First-principles data

Crystal; Case; Theory; Remark; ¹¹⁵In quadrupolar coupling constant C_Q [MHz]
amorphous indium-zinc oxide (5:1 In:Zn); "In atom (bonded to 5 O; 3.50 Å from the defect) at an O vacancy (charge 0; the missing O was bonded to 2 In and 1 Zn; nearest metals In at 1.2 Å, In at 2.1 Å, Zn at 2.2 Å, Zn at 3.1 Å and In at 3.4 Å)"; HSE06 on r2SCAN geometries; "such values missed their lab check, which had only other elements; a learned potential made the glass"; -241